When Cs2NaAlCl6 [Fm-3m] is calculated with PET-MAD-S 1.6 (machine-learned potential), the v_L (polycrystal) is 3.644 km s⁻¹, the shear sound speed (polycrystalline) is 2.131 km s⁻¹ and the Debye temperature Θ_D from the average sound velocity is 233.8 K.

When cubic double perovskite Ba2YTaO6 is calculated with PET-MAD-S 1.6 (machine-learned potential), the v_L (polycrystal) is 5.963 km s⁻¹, the shear sound speed (polycrystalline) is 3.432 km s⁻¹ and the Debye temperature Θ_D from the average sound velocity is 458.9 K.

When Al3PAs2 [Imm2] is calculated with DFT-PBE, the v_L (polycrystal) is 6.330 km s⁻¹, the shear sound speed (polycrystalline) is 3.627 km s⁻¹ and the Debye temperature Θ_D from the average sound velocity is 424.2 K.

We ran AM05 on rock-salt SnTe and found that its v_L (polycrystal) is 3.613 km s⁻¹, its shear sound speed (polycrystalline) is 2.153 km s⁻¹ and its Debye temperature Θ_D from the average sound velocity is 225.3 K. In the lab, it shows a longitudinal speed of sound of 3250 m/s (ultrasonic pulse echo), a transverse speed of sound of 1838 m/s and a Debye temperature of 150 K (rock salt, 300 K).

We ran DFT-PBE on B2 RhAl and found that its v_L (polycrystal) is 6.305 km s⁻¹, its shear sound speed (polycrystalline) is 3.380 km s⁻¹ and its Debye temperature Θ_D from the average sound velocity is 471.8 K.

We ran MACE-MPA-0 (machine-learned potential) on ZnCuIn4O8 [F-43m] and found that its v_L (polycrystal) is 5.430 km s⁻¹, its shear sound speed (polycrystalline) is 2.799 km s⁻¹ and its Debye temperature Θ_D from the average sound velocity is 394.7 K.

When CuBaF3 [Pm-3m] is calculated with SevenNet-0 (machine-learned potential), the v_L (polycrystal) is 3.974 km s⁻¹, the shear sound speed (polycrystalline) is 1.583 km s⁻¹ and the Debye temperature Θ_D from the average sound velocity is 214.4 K.

We ran DFT-r2SCAN on zinc-blende AlP [F-43m] and found that its v_L (polycrystal) is 8.249 km s⁻¹, its shear sound speed (polycrystalline) is 4.694 km s⁻¹ and its Debye temperature Θ_D from the average sound velocity is 567.1 K. When it is measured, the Debye temperature is 687 K (300 K).